DFT results

1. TaNb4N5 (Cm): PBEsol near-Fermi-level density of states (DOS, window half-width ≈ 0.4 eV) 0.147 states/eV per atom
2. ZrHf₂PbO₇ (P2₁/m): r2SCAN electron effective mass m* 0.92 mₑ
3. SrPdSb (I41md), (100) surface, 9.0 Å film: r2SCAN specific surface energy 0.92 J m-2
4. Sc4IrCu2Zn (R-3m): HSE06 near-Fermi-level density of states (DOS, window half-width ≈ 0.2 eV) 0.530 states/eV per atom
5. Al₃NiCoRu (P4mm), substitutional Si on the Al site (Si_Al) (next to 6 Al, 4 Co and 4 Ni), 1 in 12: PBEsol a-axis length 2.923 Å, lattice parameter c 8.456 Å, mean dopant-site bond length (CN = 14) 2.611 Å, relative variation of the volume per atom -0.647 %
6. GaAuZr₄N₂ (P6̄m2), (112̄0) facet, 4.9 Å film: HSE06 workfunction 3.38 eV
7. Yb₆O₆Se₂S (P3̄1m): r2SCAN mean atomic volume 15.9 Å3/atom
8. Zn₄La₃Mg (R3̄m), (101̄0) facet, 4.4 Å film: PBEsol calculated E_gap 0.00 eV
9. TiO2(B) (C2/m), P substituting for O (site 2 of 4), 1 in 24: HSE06 a-axis length 12.15 Å, b-axis length 3.723 Å, lattice parameter c 6.649 Å, mean dopant-site bond length (CN = 2) 2.335 Å, relative variation of the volume per atom 1.893 %
10. Hf₅Te₄ (I4/m), substitutional Ba on the Hf site (Ba_Hf) (12-fold site), 1 in 15: PBEsol substitution energy E_sub 2.83 eV
11. Sc₅Si₃ (P6₃/mcm), substitutional Cu on the Si site (Cu_Si), 1 in 12: vdW-DF3-opt1 near-Fermi-level density of states (DOS, window half-width ≈ 0.4 eV) 0.797 states/eV per atom
12. AlZn₂Pt₄La (R3̄m), neutral Pt antisite on the La site (Pt_La), 32-atom cell, from the pure elements: optPBE-vdW (remark: doubtful: it includes the strain energy of another functional's geometry) formation energy 3.53 eV
13. AuSrP (I4̄m2), (100) facet, 6.4 Å film: HSE06 calculated E_gap 0.00 eV
14. CuAgO₂ (P6₃/mmc), substitutional Zn on the Cu site (Zn_Cu), 1 in 8: HSE06 near-Fermi-level density of states (DOS, window half-width ≈ 0.4 eV) 0.106 states/eV per atom, spin polarisation in the vicinity of the Fermi level -24.66 %, total spin magnetic moment of the cell 15 μB, maximum site-projected spin moment 1.068 μB
15. BiIn₂Ag₉ (P4/mmm), neutral C at an interstitial site (Cᵢ), 24-atom cell: PBEsol near-Fermi-level density of states (DOS, window half-width ≈ 0.4 eV) 0.275 states/eV per atom
16. FeMnTi₂ (P4/mmm): SevenNet-0 (machine-learned potential) C44 33.19 GPa, Poisson's ratio (Voigt–Reuss–Hill average) 0.352, isotropic aggregate V_P 5.915 km s⁻¹, polycrystalline transverse sound velocity 2.826 km s⁻¹, Θ_D (elastic) 403.1 K